DFT results

ordered Si$_{0.5}$Ge$_{2.5}$N$_4$ (R$\bar{3}$m) / r²SCAN / effective mass of electrons 0.39 m₀
TiLu$_4$O$_4$Se$_4$ (C2/m) / GGA-PBE / formation energy per atom -2.67 eV/atom